First-principles data

Aniline adsorbed on (2×1)-reconstructed Si(100) with each dimer capped by one OH and one H (OH groups all on the same side of the row) (in-plane cell area 1.18 nm², pressure of the gas 10 Pa) was studied in transition-state theory on ωB97M-V//r²SCAN+rVV10 (remark: not checked against measurements), where its log10 of the equilibrium site occupancy (fraction of sites) by the intact molecule at 250 °C, neglecting reactions equals -6.9.
Within transition-state theory on r²SCAN+rVV10, Si2Cl6 adsorbed on a full inhibitor layer of (dimethylamino)trimethylsilane (bound by SiMe3(NMe2) + H* → SiC3H9* + C2H7N; 2.8 per nm²), less one molecule per cell, on amorphous SiO2 with 4.1 OH per nm² (1.45 nm² cell, gas at 10 Pa) (remark: not checked against measurements; one patch of a glass that a learned potential made; the slab has a lower form; with estimated vibrations) is found to have a log10 of the equilibrium site occupancy (fraction of sites) by the intact molecule at 400 °C, neglecting reactions of -9.6.
Tricarbonyl(trimethylenemethane)ruthenium adsorbed on a full inhibitor layer of 2,2,6,6-tetramethyl-3,5-heptanedione (enol) (bound by Hthd + NH2* → C11H19O2* + NH3; 1.7 per nm²), less one molecule per cell, on amorphous Si$_{3}$N$_{4}$ with 4.3 NH$_{2}$ and 4.3 NH per 100 Å² of surface (in-plane cell area 1.16 nm², pressure of the gas 10 Pa) was studied in transition-state theory on rev-vdW-DF2//r²SCAN+rVV10 (remark: not checked against measurements; one patch of a glass that a learned potential made; the reference layer relaxed to a lower form; the slab has a lower form; with estimated vibrations), where its log10 of the equilibrium site occupancy (fraction of sites) by the intact molecule at 250 °C, neglecting reactions equals -8.5.
Within transition-state theory on rev-vdW-DF2//r²SCAN+rVV10, bis(cyclopentadienyl)ruthenium adsorbed on chlorinated monoclinic HfO2(-111), with 2.3 terminal Cl and 6.9 bridging Cl per nm² (1.31 nm² cell, gas at 10 Pa) (remark: not checked against measurements; includes the strain of a crowded layer) is found to have a log10 of the equilibrium site occupancy (fraction of sites) by the intact molecule at 250 °C, neglecting reactions of -8.6.
Within transition-state theory on rev-vdW-DF2//r²SCAN+rVV10, tricarbonyl(trimethylenemethane)ruthenium adsorbed on a full inhibitor layer of 3-hexyne (bound by hexyne + H* → C6H11*; 3.0 per nm²) on hydroxylated m-ZrO$_{2}$($\bar{1}$11) surface (4.5 bridging OH/nm²) (in-plane cell area 1.33 nm², pressure of the gas 10 Pa) (remark: not checked against measurements; with estimated vibrations) is found to have a log10 of the equilibrium site occupancy (fraction of sites) by the intact molecule at 250 °C, neglecting reactions of -10.9.
Tetrakis(dimethylamido)hafnium adsorbed on a full inhibitor layer of iodoethane (bound by EtI → C2H4* + I* + ½ H2; 2.7 per nm²), less one molecule per cell, on clean (110) facet of W (in-plane cell area 1.48 nm², pressure of the gas 10 Pa) was studied in transition-state theory on optB88-vdW//r²SCAN+rVV10 (remark: not checked against measurements; the reference layer relaxed to a lower form; with estimated vibrations), where its log10 of the equilibrium site occupancy (fraction of sites) by the intact molecule at 250 °C, neglecting reactions equals -5.4.
AsH3 adsorbed on non-crystalline Al$_{2}$O$_{3}$ with 7.2 surface OH groups per square nanometer (in-plane cell area 1.11 nm², pressure of the gas 10 Pa) was studied in transition-state theory on rev-vdW-DF2//r²SCAN+rVV10 (remark: not checked against measurements; one patch of a glass that a learned potential made; the slab has a lower form), where its log10 of the equilibrium site occupancy (fraction of sites) by the intact molecule at 250 °C, neglecting reactions equals -8.4.
Within transition-state theory on r²SCAN+rVV10, MoCl5 adsorbed on a full inhibitor layer of (dimethylamino)trimethylsilane (bound by SiMe3(NMe2) → SiC5H14N* + ½ H2; 2.0 per nm²), less one molecule per cell, on clean (110) facet of Mo (in-plane cell area 1.54 nm², pressure of the gas 10 Pa) (remark: not checked against measurements; with estimated vibrations) is found to have a log10 of the equilibrium site occupancy (fraction of sites) by the intact molecule at 400 °C, neglecting reactions of 0.0.
Within transition-state theory on rev-vdW-DF2//r²SCAN+rVV10, HfCl4 adsorbed on clean (0001) facet of Ru (in-plane cell area 1.01 nm², pressure of the gas 10 Pa) (remark: this method missed its lab check on desorption) is found to have a log10 of the equilibrium site occupancy (fraction of sites) by the intact molecule at 250 °C, neglecting reactions of 0.0.
Bis(cyclopentadienyl)dimethylhafnium adsorbed on TiN(111), with a full layer of O in the places of the next N, and H on one O in three (0.93 nm² cell, gas at 10 Pa) was studied in transition-state theory on r²SCAN+rVV10 (remark: not checked against measurements), where its log10 of the equilibrium site occupancy (fraction of sites) by the intact molecule at 250 °C, neglecting reactions equals -5.4.
Pentanenitrile adsorbed on bare Cu(111) (0.88 nm² cell, gas at 10 Pa) was studied in transition-state theory on r²SCAN+rVV10, where its log10 of the equilibrium site occupancy (fraction of sites) by the intact molecule at 250 °C, neglecting reactions equals -4.5.
Within transition-state theory on HSE06-D3(BJ)//r²SCAN+rVV10, bis(ethylcyclopentadienyl)ruthenium adsorbed on a full inhibitor layer of butanethiol (bound by BuSH + OH* → C4H9S* + H2O; 5.2 per nm²) on non-crystalline InGaZnO$_{4}$ with 6.9 surface OH groups per square nanometer (in-plane cell area 1.16 nm², pressure of the gas 10 Pa) (remark: not checked against measurements; one patch of a glass that a learned potential made; the slab has a lower form; with estimated vibrations) is found to have a log10 of the equilibrium site occupancy (fraction of sites) by the intact molecule at 250 °C, neglecting reactions of -8.3.
Tricarbonyl(trimethylenemethane)ruthenium adsorbed on a full inhibitor layer of ethanol (bound by EtOH + OH* → C2H5O* + H2O; 4.1 per nm²), less one molecule per cell, on non-crystalline TiO$_{2}$ with 4.1 surface OH groups per square nanometer (in-plane cell area 1.46 nm², pressure of the gas 10 Pa) was studied in transition-state theory on r²SCAN+rVV10 (remark: not checked against measurements; one patch of a glass that a learned potential made; with estimated vibrations), where its log10 of the equilibrium site occupancy (fraction of sites) by the intact molecule at 250 °C, neglecting reactions equals -8.4.
MoO2Cl2 adsorbed on a full inhibitor layer of acetic acid (bound by AcOH → C2H3O2* + H*; 3.2 per nm²), less one molecule per cell, on bare C54-TiSi2(001) (1.57 nm² cell, gas at 10 Pa) was studied in transition-state theory on optB88-vdW//r²SCAN+rVV10 (remark: not checked against measurements; its electronic state is in doubt; the slab has a lower form; with estimated vibrations), where its log10 of the equilibrium site occupancy (fraction of sites) by the intact molecule at 400 °C, neglecting reactions equals 0.0.